formula & system & functional & remark & result \\
\hline
Si-C bond oxidation in Si(OH)F$_{2}$-CH$_{3}$ (cluster model of a low-k organosilicate) by HO$_{2}$⁻, aqueous phase & 3 further explicit waters, etchant at 1 mol/L, multistep oxidation & ωB97M-V/C-PCM//B3LYP-D4 & this method missed its lab check & Gibbs energy of the reactant complex relative to the separated reactants (25 °C) -27.4 kJ/mol; Gibbs energy of the first transition state relative to the separated reactants (Si-O forms, 25 °C) 19.7 kJ/mol; Gibbs energy of the intermediate relative to the separated reactants (adduct, 25 °C) -17.6 kJ/mol; Gibbs energy of the product complex relative to the separated reactants (25 °C) -369.4 kJ/mol \\
wet-etch step in which H$_{3}$PO$_{4}$ in water breaks the Si-O bond of the SiO$_{2}$ cluster model Si(OH)$_{3}$-OSi(OH)$_{2}$F & 3 further explicit waters, etchant at 1 mol/L, associative path & LC-ωPBE-D3(BJ)/SMD//B3LYP-D4 & this method missed its lab check & Gibbs energy of the reactant complex relative to the separated reactants (25 °C) 6.7 kJ/mol; Gibbs energy of the first transition state relative to the separated reactants (Si-O forms and 2 H transfers, 25 °C) 63.1 kJ/mol; Gibbs energy of the first intermediate relative to the separated reactants (adduct, 25 °C) 32.8 kJ/mol; Gibbs energy of the second intermediate relative to the separated reactants (adduct, 25 °C) 53.5 kJ/mol; Gibbs energy of the third transition state relative to the separated reactants (Si-O breaks and H transfer, 25 °C) 67.3 kJ/mol; Gibbs energy of the product complex relative to the separated reactants (25 °C) 17.9 kJ/mol \\
aqueous oxidation of the Si-Si bond of SiF3-SiH2PH2 (a cluster model of phosphorus-doped silicon) by peracetic acid & 3 further explicit waters, etchant at 1 mol/L, multistep oxidation & LC-ωPBE-D3(BJ)/SMD//B3LYP-D4 & this method missed its lab check & Gibbs energy of the reactant complex relative to the separated reactants (25 °C) 28.8 kJ/mol; Gibbs energy of the first transition state relative to the separated reactants (Si-O forms and H transfer, 25 °C) 29.4 kJ/mol; Gibbs energy of the intermediate relative to the separated reactants (adduct, 25 °C) 24.1 kJ/mol; Gibbs energy of the second transition state relative to the separated reactants (2 Si-O bonds form, Si-Si breaks and O-O breaks, 25 °C) 66.9 kJ/mol; Gibbs energy of the product complex relative to the separated reactants (25 °C) -511.6 kJ/mol \\
H$_{3}$PO$_{4}$-induced splitting of Si(CH$_{3}$)$_{3}$-NHSiH$_{3}$ (SiCN model cluster) at its Si–N bond with H$_{3}$O⁺ as co-reactant under aqueous conditions & 3 further explicit waters, etchant at 1 mol/L, its parts already together, direct path with no adduct & r2SCAN-D4/SMD//B3LYP-D4 & this method missed its lab check & Gibbs energy of the reactant complex relative to the separated reactants (25 °C) -5.1 kJ/mol; Gibbs energy of the transition state relative to the separated reactants (Si-O forms, Si-N breaks and H transfer, 25 °C) 24.6 kJ/mol; Gibbs energy of the product complex relative to the separated reactants (25 °C) -58.6 kJ/mol \\
Si–N bond rupture upon HF attack on the silicon nitride model compound Si(NH$_{2}$)$_{3}$-NH$_{2}$ in aqueous media & no further explicit waters, etchant at 1 mol/L, associative path & ωB97M-V/SMD//B3LYP-D4 & this method missed its lab check & Gibbs energy of the reactant complex relative to the separated reactants (25 °C) -19.6 kJ/mol; Gibbs energy of the first transition state relative to the separated reactants (Si-F forms and H transfer, 25 °C) 12.6 kJ/mol; Gibbs energy of the intermediate relative to the separated reactants (adduct, 25 °C) -65.9 kJ/mol; Gibbs energy of the second transition state relative to the separated reactants (Si-N breaks, 25 °C) -54.4 kJ/mol; Gibbs energy of the product complex relative to the separated reactants (25 °C) -76.8 kJ/mol \\
the aqueous cleavage of the W-N bond of WO2(OH)-NHWO2OH (a cluster model of the oxidised surface of a nitride of W) by F⁻ & 3 further explicit waters, etchant at 1 mol/L, a path on which the metal first binds the new group & r2SCAN-D4/SMD//B3LYP-D4 & this method missed its lab check; includes the metal's uptake of water; the metal may hold too few waters; forms with a further bridge, which can be much lower, were left out & Gibbs energy of the reactant complex relative to the separated reactants (25 °C) -67.3 kJ/mol; Gibbs energy of the first transition state relative to the separated reactants (W-F forms and H transfer, 25 °C) -49.7 kJ/mol; Gibbs energy of the intermediate relative to the separated reactants (with the bond whole and a new group other than water on the metal, 25 °C) -94.8 kJ/mol; Gibbs energy of the second transition state relative to the separated reactants (W-N breaks, 25 °C) -73.4 kJ/mol; Gibbs energy of the product complex relative to the separated reactants (25 °C) -133.7 kJ/mol \\
the aqueous cleavage of the Y-O bond of Y(OH)2(H2O)-OY(OH)2(H2O) (a cluster model of Y2O3) by H3PO4 & 3 further explicit waters, etchant at 1 mol/L, a path on which the metal first binds the new group & PBE0-D3(BJ)/SMD//B3LYP-D4 & this method missed its lab check; includes the metal's uptake of water; the metal may hold too few waters; forms with a further bridge, which can be much lower, were left out & Gibbs energy of the reactant complex relative to the separated reactants (25 °C) -131.7 kJ/mol; Gibbs energy of the first intermediate relative to the separated reactants (with the bond whole and a new group other than water on the metal, 25 °C) -152.8 kJ/mol; Gibbs energy of the second intermediate relative to the separated reactants (with the bond whole and a new group other than water on the metal, 25 °C) -118.9 kJ/mol; Gibbs energy of the product complex relative to the separated reactants (25 °C) -141.8 kJ/mol \\
hydrolytic splitting of the Ge–Ge bond of the Ge model cluster Ge(GeH$_{3}$)$_{2}$(OH)-GeH$_{3}$ in water with the help of NH$_{3}$ & 3 further explicit waters, etchant at 1 mol/L, associative path & r2SCAN-D4/SMD//B3LYP-D4 & this method missed its lab check & Gibbs energy of the reactant complex relative to the separated reactants (25 °C) 14.9 kJ/mol; Gibbs energy of the first intermediate relative to the separated reactants (adduct, 25 °C) 58.6 kJ/mol; Gibbs energy of the second transition state relative to the separated reactants (Ge-Ge breaks, 25 °C) 94.4 kJ/mol; Gibbs energy of the second intermediate relative to the separated reactants (with the bond broken and a new group on the center, 25 °C) 84.9 kJ/mol; Gibbs energy of the third transition state relative to the separated reactants (H transfer, 25 °C) 93.0 kJ/mol; Gibbs energy of the product complex relative to the separated reactants (25 °C) 19.1 kJ/mol \\
Si-O bond breaking by H$_{2}$F$_{3}$⁻ in the water-solvated Si(CH$_{3}$)$_{2}$(OH)-OSiH$_{3}$ cluster model of a low-permittivity organosilicate & 3 further explicit waters, etchant at 1 mol/L, associative path & ωB97M-V/SMD//B3LYP-D4 & this method missed its lab check & Gibbs energy of the reactant complex relative to the separated reactants (25 °C) 23.3 kJ/mol; Gibbs energy of the first transition state relative to the separated reactants (Si-F forms, 25 °C) 73.5 kJ/mol; Gibbs energy of the intermediate relative to the separated reactants (adduct, 25 °C) 63.6 kJ/mol; Gibbs energy of the second transition state relative to the separated reactants (Si-O breaks and H transfer, 25 °C) 63.9 kJ/mol; Gibbs energy of the product complex relative to the separated reactants (25 °C) 16.6 kJ/mol \\
hydrolysis of the Si–O bond in SiF$_{3}$-OGa(OH)$_{2}$(H$_{2}$O) (gallium silicate cluster model) by water in aqueous solution & 3 further explicit waters, in pure water, associative path & ωB97M-V/SMD//B3LYP-D4 & this method missed its lab check; includes the metal's uptake of water; the metal may hold too few waters; forms with a further bridge, which can be much lower, were left out & Gibbs energy of the reactant complex relative to the separated reactants (25 °C) -15.0 kJ/mol; Gibbs energy of the first transition state relative to the separated reactants (Si-O forms and H transfer, 25 °C) 13.1 kJ/mol; Gibbs energy of the first intermediate relative to the separated reactants (adduct, 25 °C) -8.7 kJ/mol; Gibbs energy of the second transition state relative to the separated reactants (H transfer, 25 °C) 11.6 kJ/mol; Gibbs energy of the second intermediate relative to the separated reactants (adduct, 25 °C) -7.6 kJ/mol; Gibbs energy of the third transition state relative to the separated reactants (Si-O breaks, 25 °C) 23.0 kJ/mol \\
aqueous cleavage of the Si-Si bond of SiH-Si at a corner of a ten-atom cage cut from silicon and capped with H, as on a (111) face (a cluster model of silicon) by water (helped by H3PO4) & 3 further explicit waters, etchant at 1 mol/L, associative path & PBE0-D3(BJ)/SMD//B3LYP-D4 & this method missed its lab check & Gibbs energy of the reactant complex relative to the separated reactants (25 °C) 28.4 kJ/mol; Gibbs energy of the first transition state relative to the separated reactants (Si-O forms and H transfer, 25 °C) 160.5 kJ/mol; Gibbs energy of the first intermediate relative to the separated reactants (adduct, 25 °C) 136.6 kJ/mol; Gibbs energy of the second intermediate relative to the separated reactants (with the bond broken and a new group on the center, 25 °C) 132.5 kJ/mol; Gibbs energy of the product complex relative to the separated reactants (25 °C) 5.6 kJ/mol \\
aqueous cleavage of the Si-O bond of Si(OSiH3)2(O⁻)-OSiH3 (a cluster model of SiO2 in an alkali) by H3PO4 & 3 further explicit waters, etchant at 1 mol/L, associative path & r2SCAN-D4/SMD//B3LYP-D4 & this method missed its lab check & Gibbs energy of the reactant complex relative to the separated reactants (25 °C) -50.0 kJ/mol; Gibbs energy of the first transition state relative to the separated reactants (Si-O forms, 25 °C) -13.0 kJ/mol; Gibbs energy of the intermediate relative to the separated reactants (adduct, 25 °C) -25.0 kJ/mol; Gibbs energy of the second transition state relative to the separated reactants (Si-O breaks and H transfer, 25 °C) 6.9 kJ/mol; Gibbs energy of the product complex relative to the separated reactants (25 °C) -45.7 kJ/mol \\
aqueous cleavage of the Si-O bond of Si(CH3)2-O in the ring Si(CH3)2O(SiH2O)3 (a cluster model of a low-k organosilicate) by F⁻ & 3 further explicit waters, etchant at 1 mol/L, associative path & r2SCAN-D4/SMD//B3LYP-D4 & this method missed its lab check & Gibbs energy of the reactant complex relative to the separated reactants (25 °C) 38.6 kJ/mol; Gibbs energy of the first transition state relative to the separated reactants (Si-F forms, 25 °C) 62.4 kJ/mol; Gibbs energy of the intermediate relative to the separated reactants (adduct, 25 °C) 60.4 kJ/mol; Gibbs energy of the second transition state relative to the separated reactants (Si-O breaks, 25 °C) 76.2 kJ/mol; Gibbs energy of the product complex relative to the separated reactants (25 °C) 48.2 kJ/mol \\
aqueous cleavage of the Si-O bond of Si(OH)3-OB(OH)2 (a cluster model of borosilicate glass) by F⁻ with NH4⁺ & 3 further explicit waters, etchant at 1 mol/L, its parts already together, associative path & ωB97M-V/C-PCM//B3LYP-D4 & this method missed its lab check & Gibbs energy of the reactant complex relative to the separated reactants (25 °C) 4.2 kJ/mol; Gibbs energy of the first transition state relative to the separated reactants (Si-F forms, 25 °C) 34.9 kJ/mol; Gibbs energy of the intermediate relative to the separated reactants (adduct, 25 °C) 1.2 kJ/mol; Gibbs energy of the second transition state relative to the separated reactants (Si-O breaks, 25 °C) 48.4 kJ/mol; Gibbs energy of the product complex relative to the separated reactants (25 °C) 19.1 kJ/mol \\
the aqueous cleavage of the Si-N bond of Si(NH2)(OH)2-NHSiH3 (a cluster model of silicon nitride) by two HF & 3 further explicit waters, etchant at 1 mol/L, its parts already together, associative path & PBE0-D3(BJ)/SMD//B3LYP-D4 & this method missed its lab check & Gibbs energy of the reactant complex relative to the separated reactants (25 °C) -16.6 kJ/mol; Gibbs energy of the first transition state relative to the separated reactants (Si-F forms and H transfer, 25 °C) 11.7 kJ/mol; Gibbs energy of the first intermediate relative to the separated reactants (adduct, 25 °C) -37.9 kJ/mol; Gibbs energy of the second transition state relative to the separated reactants (2 H transfers, 25 °C) -16.9 kJ/mol; Gibbs energy of the second intermediate relative to the separated reactants (adduct, 25 °C) -50.6 kJ/mol; Gibbs energy of the product complex relative to the separated reactants (25 °C) -86.4 kJ/mol \\
aqueous W-O scission with HF$_{2}$⁻ as the etching species (WO$_{2}$(OH)-OWO$_{2}$OH cluster for WO$_{3}$) & 2 further explicit waters, etchant at 1 mol/L, a path on which the metal first binds the new group & r2SCAN-D4/SMD//B3LYP-D4 & this method missed its lab check; includes the metal's uptake of water; the metal may hold too few waters; forms with a further bridge, which can be much lower, were left out & Gibbs energy of the reactant complex relative to the separated reactants (25 °C) -54.5 kJ/mol; Gibbs energy of the first transition state relative to the separated reactants (W-F forms, 25 °C) -41.8 kJ/mol; Gibbs energy of the first intermediate relative to the separated reactants (with the bond whole and a new group other than water on the metal, 25 °C) -72.5 kJ/mol; Gibbs energy of the second transition state relative to the separated reactants (W-F forms and H transfer, 25 °C) -64.9 kJ/mol; Gibbs energy of the second intermediate relative to the separated reactants (with the bond whole and a new group other than water on the metal, 25 °C) -100.7 kJ/mol; Gibbs energy of the product complex relative to the separated reactants (25 °C) -76.9 kJ/mol \\
Si-N bond-breaking reaction in wet etching of silicon nitride by aqueous H$_{3}$PO$_{4}$ plus H$_{3}$O⁺ (cluster model Si(OH)$_{3}$-N(SiH$_{3}$)$_{2}$) & 3 further explicit waters, etchant at 1 mol/L, its parts already together, associative path & ωB97M-V/SMD//B3LYP-D4 & this method missed its lab check & Gibbs energy of the reactant complex relative to the separated reactants (25 °C) 24.8 kJ/mol; Gibbs energy of the first transition state relative to the separated reactants (Si-O forms, 25 °C) 58.0 kJ/mol; Gibbs energy of the intermediate relative to the separated reactants (adduct, 25 °C) 30.1 kJ/mol; Gibbs energy of the second transition state relative to the separated reactants (Si-N breaks, 25 °C) 35.7 kJ/mol; Gibbs energy of the product complex relative to the separated reactants (25 °C) -12.3 kJ/mol \\
wet-etch reaction in which aqueous OH⁻ breaks the Ge-Ge bond of germanium modeled as a GeH$_{2}$(GeH$_{3}$)-GeH$_{3}$ cluster & no further explicit waters, etchant at 1 mol/L, associative path & LC-ωPBE-D3(BJ)/SMD//B3LYP-D4 & this method missed its lab check; with so few waters the separated reactants lie too high, so the etchant seems too reactive & Gibbs energy of the reactant complex relative to the separated reactants (25 °C) 19.8 kJ/mol; Gibbs energy of the first transition state relative to the separated reactants (Ge-O forms, 25 °C) 54.4 kJ/mol; Gibbs energy of the first intermediate relative to the separated reactants (adduct, 25 °C) 50.7 kJ/mol; Gibbs energy of the second transition state relative to the separated reactants (Ge-Ge breaks, 25 °C) 87.6 kJ/mol; Gibbs energy of the second intermediate relative to the separated reactants (with the bond broken and a new group on the center, 25 °C) 43.5 kJ/mol; Gibbs energy of the third transition state relative to the separated reactants (H transfer, 25 °C) 79.3 kJ/mol \\
the aqueous cleavage of the Si-C bond of Si(OH)3-C6H5 (a cluster model of a low-k film, as made or after a plasma) by HF2⁻ & 3 further explicit waters, etchant at 1 mol/L, associative path & LC-ωPBE-D3(BJ)/SMD//B3LYP-D4 & this method missed its lab check & Gibbs energy of the reactant complex relative to the separated reactants (25 °C) 11.6 kJ/mol; Gibbs energy of the first transition state relative to the separated reactants (Si-F forms, 25 °C) 58.9 kJ/mol; Gibbs energy of the intermediate relative to the separated reactants (adduct, 25 °C) 39.2 kJ/mol; Gibbs energy of the second transition state relative to the separated reactants (Si-C breaks and H transfer, 25 °C) 127.2 kJ/mol; Gibbs energy of the product complex relative to the separated reactants (25 °C) -87.3 kJ/mol \\
the aqueous cleavage of the Ge-O bond of Ge(OH)F2-OSiH3 (a cluster model of SiGe's oxide) by acid hydrolysis with H3O⁺ & 3 further explicit waters, etchant at 1 mol/L, associative path & LC-ωPBE-D3(BJ)/SMD//B3LYP-D4 & this method missed its lab check; probably too high, as the hydronium must stay beside the bond & Gibbs energy of the reactant complex relative to the separated reactants (25 °C) 35.8 kJ/mol; Gibbs energy of the first transition state relative to the separated reactants (Ge-O forms, 25 °C) 54.5 kJ/mol; Gibbs energy of the first intermediate relative to the separated reactants (adduct, 25 °C) 21.9 kJ/mol; Gibbs energy of the second transition state relative to the separated reactants (2 H transfers, 25 °C) 44.1 kJ/mol; Gibbs energy of the second intermediate relative to the separated reactants (adduct, 25 °C) 34.7 kJ/mol; Gibbs energy of the third transition state relative to the separated reactants (H transfer, 25 °C) 35.2 kJ/mol \\
aqueous oxidation of the Si-H bond of Si-H at a corner of a ten-atom cage cut from silicon and capped with H, as on a (111) face (a cluster model of silicon) by H2O2 with NH3 & 3 further explicit waters, etchant at 1 mol/L, its parts already together, multistep oxidation & r2SCAN-D4/SMD//B3LYP-D4 & this method missed its lab check & Gibbs energy of the reactant complex relative to the separated reactants (25 °C) 26.4 kJ/mol; Gibbs energy of the first transition state relative to the separated reactants (Si-O forms, 25 °C) 59.3 kJ/mol; Gibbs energy of the intermediate relative to the separated reactants (adduct, 25 °C) 52.9 kJ/mol; Gibbs energy of the second transition state relative to the separated reactants (H-O forms, Si-H breaks, O-O breaks and H transfer, 25 °C) 66.7 kJ/mol; Gibbs energy of the product complex relative to the separated reactants (25 °C) -384.4 kJ/mol \\
NH$_{3}$-aided aqueous reaction of water with the SiCN model cluster Si(CH$_{3}$)(NH$_{2}$)$_{2}$-NHSiH$_{3}$ that breaks the Si–N bond & 3 further explicit waters, etchant at 1 mol/L, associative path & PBE0-D3(BJ)/SMD//B3LYP-D4 & this method missed its lab check & Gibbs energy of the reactant complex relative to the separated reactants (25 °C) 10.1 kJ/mol; Gibbs energy of the first intermediate relative to the separated reactants (adduct, 25 °C) 71.1 kJ/mol; Gibbs energy of the second intermediate relative to the separated reactants (adduct, 25 °C) 6.9 kJ/mol; Gibbs energy of the third intermediate relative to the separated reactants (adduct, 25 °C) 43.3 kJ/mol; Gibbs energy of the fourth intermediate relative to the separated reactants (adduct, 25 °C) 25.6 kJ/mol; Gibbs energy of the product complex relative to the separated reactants (25 °C) -23.3 kJ/mol \\
cleavage of the Si–O bond in the Sn silicate model cluster SiF$_{3}$-OSn(OH)$_{3}$ by aqueous OH⁻ & 3 further explicit waters, etchant at 1 mol/L, associative path & ωB97M-V/SMD//B3LYP-D4 & this method missed its lab check; includes the metal's uptake of water; the metal may hold too few waters; forms with a further bridge, which can be much lower, were left out & Gibbs energy of the reactant complex relative to the separated reactants (25 °C) -108.0 kJ/mol; Gibbs energy of the first transition state relative to the separated reactants (Si-O forms and H transfer, 25 °C) -87.7 kJ/mol; Gibbs energy of the first intermediate relative to the separated reactants (adduct, 25 °C) -106.7 kJ/mol; Gibbs energy of the second transition state relative to the separated reactants (2 H transfers, 25 °C) -77.5 kJ/mol; Gibbs energy of the second intermediate relative to the separated reactants (adduct, 25 °C) -101.8 kJ/mol; Gibbs energy of the third transition state relative to the separated reactants (Si-O forms, 25 °C) -85.6 kJ/mol \\
Ge–O scission in SiGe oxide by F⁻(aq) (cluster model: Ge(OH)$_{3}$-OSiH$_{3}$) & 1 further explicit water, etchant at 1 mol/L, associative path & LC-ωPBE-D3(BJ)/SMD//B3LYP-D4 & this method missed its lab check; with so few waters the separated reactants lie too high, so the etchant seems too reactive & Gibbs energy of the reactant complex relative to the separated reactants (25 °C) -8.4 kJ/mol; Gibbs energy of the first transition state relative to the separated reactants (Ge-F forms, 25 °C) 2.7 kJ/mol; Gibbs energy of the intermediate relative to the separated reactants (adduct, 25 °C) -28.6 kJ/mol; Gibbs energy of the second transition state relative to the separated reactants (Ge-O breaks, 25 °C) 32.5 kJ/mol; Gibbs energy of the product complex relative to the separated reactants (25 °C) -15.0 kJ/mol \\
Si–Si bond-breaking reaction in H2O solution between the NH$_{2}$O⁻ anion and an edge SiHF-Si unit of the H-saturated Si10 cage representing a silicon (100) facet & 3 further explicit waters, etchant at 1 mol/L, associative path & LC-ωPBE-D3(BJ)/SMD//B3LYP-D4 & this method missed its lab check & Gibbs energy of the reactant complex relative to the separated reactants (25 °C) 17.1 kJ/mol; Gibbs energy of the first intermediate relative to the separated reactants (adduct, 25 °C) -39.2 kJ/mol; Gibbs energy of the second transition state relative to the separated reactants (Si-O forms and H transfer, 25 °C) 18.7 kJ/mol; Gibbs energy of the second intermediate relative to the separated reactants (adduct, 25 °C) 1.0 kJ/mol; Gibbs energy of the third transition state relative to the separated reactants (Si-Si breaks, 25 °C) 4.8 kJ/mol; Gibbs energy of the third intermediate relative to the separated reactants (with the bond broken and a new group on the center, 25 °C) -14.7 kJ/mol \\
the aqueous cleavage of the Si-N bond of Si(NH2)(OH)2-N(SiH3)2 (a cluster model of silicon nitride) by HO2⁻ (keeping its O-O bond) & 3 further explicit waters, etchant at 1 mol/L, associative path & LC-ωPBE-D3(BJ)/SMD//B3LYP-D4 & this method missed its lab check & Gibbs energy of the reactant complex relative to the separated reactants (25 °C) -11.8 kJ/mol; Gibbs energy of the first transition state relative to the separated reactants (Si-O forms, 25 °C) 45.8 kJ/mol; Gibbs energy of the first intermediate relative to the separated reactants (adduct, 25 °C) 22.4 kJ/mol; Gibbs energy of the second transition state relative to the separated reactants (H transfer, 25 °C) 32.0 kJ/mol; Gibbs energy of the second intermediate relative to the separated reactants (adduct, 25 °C) 15.7 kJ/mol; Gibbs energy of the third transition state relative to the separated reactants (Si-O forms, 25 °C) 41.5 kJ/mol \\
wet-etch step in which HF in water breaks the Al-N bond of the AlN cluster model Al(OH)$_{2}$(H$_{2}$O)-NH$_{2}$ & 3 further explicit waters, etchant at 1 mol/L, a path on which the metal first binds the new group & LC-ωPBE-D3(BJ)/SMD//B3LYP-D4 & this method missed its lab check; includes the metal's uptake of water; the metal may hold too few waters & Gibbs energy of the reactant complex relative to the separated reactants (25 °C) 0.2 kJ/mol; Gibbs energy of the first transition state relative to the separated reactants (Al-F forms and H transfer, 25 °C) 27.4 kJ/mol; Gibbs energy of the intermediate relative to the separated reactants (with the bond whole and a new group other than water on the metal, 25 °C) -30.3 kJ/mol; Gibbs energy of the second transition state relative to the separated reactants (Al-N breaks, 25 °C) 5.4 kJ/mol; Gibbs energy of the product complex relative to the separated reactants (25 °C) -42.6 kJ/mol \\
Si-N cleavage reaction in silicon nitride wet etching by aqueous HF$_{2}$⁻ (model cluster Si(OH)$_{3}$-NH$_{2}$) & 1 further explicit water, etchant at 1 mol/L, associative path & DLPNO-CCSD(T)/CBS//B3LYP-D4 plus ωB97M-V/SMD solvation & this method missed its lab check; with so few waters the separated reactants lie too high, so the etchant seems too reactive & Gibbs energy of the reactant complex relative to the separated reactants (25 °C) 8.9 kJ/mol; Gibbs energy of the first transition state relative to the separated reactants (Si-F forms and H transfer, 25 °C) 49.8 kJ/mol; Gibbs energy of the first intermediate relative to the separated reactants (adduct, 25 °C) 24.1 kJ/mol; Gibbs energy of the second transition state relative to the separated reactants (2 H transfers, 25 °C) 46.5 kJ/mol; Gibbs energy of the second intermediate relative to the separated reactants (adduct, 25 °C) -18.9 kJ/mol; Gibbs energy of the third transition state relative to the separated reactants (Si-N breaks, 25 °C) -7.0 kJ/mol \\
OH⁻-mediated Si-Si bond rupture of Si(NH$_{2}$)$_{3}$-SiH$_{3}$ in aqueous solution, a cluster model of SRN (silicon-rich nitride) & 3 further explicit waters, etchant at 1 mol/L, associative path & LC-ωPBE-D3(BJ)/SMD//B3LYP-D4 & this method missed its lab check & Gibbs energy of the reactant complex relative to the separated reactants (25 °C) 35.4 kJ/mol; Gibbs energy of the first transition state relative to the separated reactants (Si-O forms, 25 °C) 65.6 kJ/mol; Gibbs energy of the first intermediate relative to the separated reactants (adduct, 25 °C) 34.3 kJ/mol; Gibbs energy of the second transition state relative to the separated reactants (Si-Si breaks, 25 °C) 46.3 kJ/mol; Gibbs energy of the second intermediate relative to the separated reactants (with the bond broken and a new group on the center, 25 °C) 1.3 kJ/mol; Gibbs energy of the third transition state relative to the separated reactants (H transfer, 25 °C) 7.1 kJ/mol \\
OH⁻-induced splitting of the Hf–N bond in the oxidized hafnium nitride surface model Hf(OH)$_{3}$-NH$_{2}$ under aqueous conditions & 3 further explicit waters, etchant at 1 mol/L, hydrolysis & PBE0-D3(BJ)/SMD//B3LYP-D4 & this method missed its lab check; includes the metal's uptake of water; the metal may hold too few waters & Gibbs energy of the reactant complex relative to the separated reactants (25 °C) -128.6 kJ/mol; Gibbs energy of the transition state relative to the separated reactants (Hf-N breaks, 25 °C) -84.6 kJ/mol; Gibbs energy of the product complex relative to the separated reactants (25 °C) -114.3 kJ/mol \\
GeH(GeH$_{3}$)(OH)-GeH$_{3}$ + F⁻ + NH$_{4}$⁺ in water, Ge-Ge bond cleavage (cluster model of germanium) & 3 further explicit waters, etchant at 1 mol/L, its parts already together, direct path with no adduct & ωB97M-V/C-PCM//B3LYP-D4 & this method missed its lab check & Gibbs energy of the reactant complex relative to the separated reactants (25 °C) 26.5 kJ/mol; Gibbs energy of the first transition state relative to the separated reactants (Ge-F forms and Ge-Ge breaks, 25 °C) 106.0 kJ/mol; Gibbs energy of the first intermediate relative to the separated reactants (with the bond broken and a new group on the center, 25 °C) 106.2 kJ/mol; Gibbs energy of the second intermediate relative to the separated reactants (with the bond broken and a new group on the center, 25 °C) 113.8 kJ/mol; Gibbs energy of the third transition state relative to the separated reactants (H transfer, 25 °C) 127.3 kJ/mol; Gibbs energy of the product complex relative to the separated reactants (25 °C) 39.1 kJ/mol \\
wet-chemical oxidation of the Ge-H bond in a GeH(SiH$_{3}$)$_{2}$-H cluster representing SiGe by aqueous ClO⁻ & 3 further explicit waters, etchant at 1 mol/L, one-step oxidation & ωB97M-V/SMD//B3LYP-D4 & this method missed its lab check & Gibbs energy of the reactant complex relative to the separated reactants (25 °C) 31.1 kJ/mol; Gibbs energy of the transition state relative to the separated reactants (Ge-O forms, H-O forms, Ge-H breaks and O-Cl breaks, 25 °C) 129.5 kJ/mol; Gibbs energy of the product complex relative to the separated reactants (25 °C) -307.2 kJ/mol \\